| formula | symmetry | functional | result |
|---|---|---|---|
| copper aluminum oxide Cu5AlO4 | No. 2 | r²SCAN | largest atom-resolved magnetic moment 0.60 Bohr magnetons; net magnetization 0.00 T; Fermi-level spin polarization magnitude 4 %; E(lowest non-FM order) − E(FM) -37 meV per magnetic atom |
| vanadium pentoxide | No. 14 | r2SCAN+rVV10 | net magnetic moment μ 0.00 μB per atom |